DFT results

r2SCAN + spin-orbit coupling gives rubidium tetracyanoborate (I4₁/a) a magnitude of the valence-band spin splitting of 0.00 meV, a linear spin-splitting coefficient for holes of 0.00 eV Å, a conduction-electron spin splitting of 0.00 meV and a spin-splitting parameter α of the conduction band of 0.00 eV Å.
r²SCAN predicts that SrAgGa₄ (Cmcm) has an abs. cross section per particle volume (small sphere in water, 400–700 nm) of 12 μm²/μm³ and an abs. cross section per particle volume (small sphere in water, 700–1350 nm) of 2.6 μm²/μm³.
r2SCAN+rVV10 shifted to the HSE06 gap gives NaRuCl₆ (R3̄m) an ordinary index n_o at 589 nm (E ⊥ c) of 2.92 and a n_c(589 nm) of 2.79.
r2SCAN+U shifted to the HSE06 gap gives MnV(P₂O₇)₂ (P1) a calculated absorption threshold measured from the band-gap energy of 0.03 eV, a lowest photon energy with direct absorption coefficient α_dir ≥ 10 μm⁻¹ of 2.07 eV, a direct-transition absorption coefficient α(589 nm) of 14 per μm and an ideal PCE at 0.5 μm absorber thickness (direct transitions only) of 17.1 %.
r2SCAN+rVV10 gives BiCu2InSe4 (I-42m) an energy above the convex hull of 90 meV atom⁻¹, an E_coh of 3.38 eV per atom, a mass per unit volume of 6.17 g/cc and a spin-orbit-corrected formation energy per atom of -0.321 eV per atom.
r²SCAN predicts that BaRuIn₃ (Pm3̄m) has an atomic volume of 27.9 Å³/atom.
r²SCAN predicts that Nb₃B₂As (P6₃/mmc) has an imaginary part of the interband dielectric function at 3 eV of 18 and an imaginary part of the interband dielectric function at 5 eV of 14.
r2SCAN+U shifted to the HSE06 gap gives Lu₂NiTiO₆ (R3̄) a long-wavelength index of refraction of 2.14, a high-frequency dielectric constant ε_∞ of 4.58, a RI at 589 nm of 2.19, a static electronic birefringence of 0.014, a birefringence at 589 nm of 0.011 and an Abbe number of 29.
r²SCAN predicts that CuSb(PO₄)₂ (P2₁/m) has a conduction-band effective mass of 0.94 m0.
r²SCAN gives TlInF3 (I4/mmm) a splitting of the top two valence bands of 1.68 eV.
r2SCAN+rVV10 predicts that Na₂SmYTe₄ (P2/m) has an electron effective mass m_n* (density of states) of 1.1 m0, a conduction-band effective DOS at 300 K of 2.9e+19 per cm³, an energy difference between the first and second conduction bands of 0.01 eV, an effective mass of holes of 0.55 m0, a hole DOS effective mass of 1.0 m0 and a N_v at 300 K of 2.5e+19 per cm³.
r²SCAN predicts that Ti₂Si (I4/mcm) has a bulk modulus K of 149 GPa.